Calculated properties

We ran rev-vdW-DF2//r2SCAN+rVV10 on a neutral Sn atom on Si's site in H/Si(001)-(2×1) surface (2.36 nm² cell) (remark: r2SCAN+rVV10 missed its lab check) and found that its segregation energy from the ninth atomic layer to the sixth atomic layer (negative if favourable) is -0.02 eV.
We ran RPBE//r2SCAN+rVV10 on a neutral C atom on Si's site in clean Si(001)-2×1, strained by −1.5% in its plane (2.29 nm² cell) (remark: r2SCAN+rVV10 missed its lab check) and found that its segregation energy from the ninth atomic layer to the sixth atomic layer (negative if favourable) is -0.07 eV.
We ran rev-vdW-DF2//r2SCAN+rVV10 on a neutral As atom on Si's site in H-covered Si(001)-2×1, strained by −1.5% in its plane (2.29 nm² cell) (remark: r2SCAN+rVV10 missed its lab check) and found that its sixth-layer segregation energy, referenced to the ninth layer, negative if favourable is 0.01 eV and its segregation energy from the ninth atomic layer to the top atomic layer, with that site's H gone to the gas as ½ H2 (negative if favourable) is -0.87 eV.
We ran rev-vdW-DF2//r2SCAN+rVV10 on a neutral Ge atom on Si's site in H-covered Si(001)-2×1, strained by +3.0% in its plane (2.51 nm² cell) (remark: r2SCAN+rVV10 missed its lab check) and found that its sixth-layer segregation energy, referenced to the ninth layer, negative if favourable is 0.00 eV.
We ran HSE06-D3(BJ)//r2SCAN+rVV10 on a neutral Sn atom on Ge's site in H-covered Ge(001)-2×1 (1.28 nm² cell) (remark: r2SCAN+rVV10 missed its lab check) and found that its sixth-layer segregation energy, referenced to the ninth layer, negative if favourable is -0.01 eV.
When a neutral Ga atom on Ge's site in H-passivated Ge(001)-(2×1) (1.28 nm² cell) is calculated with HSE06-D3(BJ)//r2SCAN+rVV10 (remark: r2SCAN+rVV10 missed its lab check), the sixth-layer segregation energy, referenced to the ninth layer, negative if favourable is 0.02 eV and the segregation energy from the ninth atomic layer to the top atomic layer, with that site's H gone to the gas as ½ H2 (negative if favourable) is 0.03 eV.
When a neutral Bi atom on Si's site in clean Si(001)-(2×1) (2.36 nm² cell) is calculated with rev-vdW-DF2//r2SCAN+rVV10 (remark: r2SCAN+rVV10 missed its lab check), the sixth-layer segregation energy, referenced to the ninth layer, negative if favourable is -0.13 eV.
We ran r2SCAN+rVV10 on a neutral Ga atom on Si's site in hydrogen-terminated Si(001)-2×1 surface, in-plane strain +3.0% (positive = tensile) (2.51 nm² cell) (remark: this method missed its lab check) and found that its sixth-layer segregation energy, referenced to the ninth layer, negative if favourable is 0.00 eV and its segregation energy from the ninth atomic layer to the top atomic layer, with that site's H gone to the gas as ½ H2 (negative if favourable) is -0.14 eV.
When a neutral Sb atom on Si's site in Cl-passivated Si(001)-(2×1) (2.36 nm² cell) is calculated with rev-vdW-DF2//r2SCAN+rVV10 (remark: r2SCAN+rVV10 missed its lab check), the sixth-layer segregation energy, referenced to the ninth layer, negative if favourable is 0.00 eV and the segregation energy from the ninth atomic layer to the top atomic layer, with that site's Cl gone to the gas as ½ Cl2 (negative if favourable) is 0.33 eV.
When a neutral P atom on Si's site in hydrogen-terminated Si(001)-2×1 surface, in-plane strain +3.0% (positive = tensile) (2.51 nm² cell) is calculated with HSE06-D3(BJ)//r2SCAN+rVV10 (remark: r2SCAN+rVV10 missed its lab check; its electronic state is in doubt), the sixth-layer segregation energy, referenced to the ninth layer, negative if favourable is -0.03 eV and the segregation energy from the ninth atomic layer to the top atomic layer, with that site's H gone to the gas as ½ H2 (negative if favourable) is -0.43 eV.
When a neutral B atom on Ge's site in H-covered Ge(001)-2×1 (1.28 nm² cell) is calculated with r2SCAN+rVV10 (remark: this method missed its lab check), the sixth-layer segregation energy, referenced to the ninth layer, negative if favourable is 0.01 eV and the segregation energy from the ninth atomic layer to the top atomic layer, with that site's H gone to the gas as ½ H2 (negative if favourable) is 0.75 eV.
When a neutral In atom on Si's site in Cl-passivated Si(001)-(2×1) (2.36 nm² cell) is calculated with rev-vdW-DF2//r2SCAN+rVV10 (remark: r2SCAN+rVV10 missed its lab check), the sixth-layer segregation energy, referenced to the ninth layer, negative if favourable is -0.04 eV and the segregation energy from the ninth atomic layer to the top atomic layer, with that site's Cl gone to the gas as ½ Cl2 (negative if favourable) is 0.97 eV.
When a neutral Al atom on Si's site in hydrogen-terminated Si(001)-2×1 surface, in-plane strain +3.0% (positive = tensile) (2.51 nm² cell) is calculated with HSE06-D3(BJ)//r2SCAN+rVV10 (remark: r2SCAN+rVV10 missed its lab check; its electronic state is in doubt), the sixth-layer segregation energy, referenced to the ninth layer, negative if favourable is -0.01 eV and the segregation energy from the ninth atomic layer to the top atomic layer, with that site's H gone to the gas as ½ H2 (negative if favourable) is -0.33 eV.
We ran RPBE//r2SCAN+rVV10 on a neutral As atom on Ge's site in H-passivated Ge(001)-(2×1) (1.28 nm² cell) (remark: r2SCAN+rVV10 missed its lab check) and found that its sixth-layer segregation energy, referenced to the ninth layer, negative if favourable is -0.01 eV and its segregation energy from the ninth atomic layer to the top atomic layer, with that site's H gone to the gas as ½ H2 (negative if favourable) is -0.97 eV.
When a neutral P atom on Ge's site in H-passivated Ge(001)-(2×1) (1.28 nm² cell) is calculated with HSE06-D3(BJ)//r2SCAN+rVV10 (remark: r2SCAN+rVV10 missed its lab check), the sixth-layer segregation energy, referenced to the ninth layer, negative if favourable is -0.01 eV and the segregation energy from the ninth atomic layer to the top atomic layer, with that site's H gone to the gas as ½ H2 (negative if favourable) is -0.95 eV.
When a neutral Al atom on Ge's site in clean Ge(001)-(2×1) (1.28 nm² cell) is calculated with r2SCAN+rVV10 (remark: this method missed its lab check; may include the trapping of the dopant's carrier), the sixth-layer segregation energy, referenced to the ninth layer, negative if favourable is -0.01 eV.